DFT results

reaction Ru(dmbd)(CO)3* → Ru(CH3C(CH)C(CH2)CH3)(CO)3* + H* on Ru(10-15), dmbd: 2,3-dimethylbutadiene / optB88-vdW//rev-vdW-DF2 (remark: the same calculation in rev-vdW-DF2 missed its lab check; it probably has a faster way to split) / barrier height from the adsorbed reactant to the transition state 0.63 eV / E<sub>a</sub>,app (from the gas-phase reactant) -4.04 eV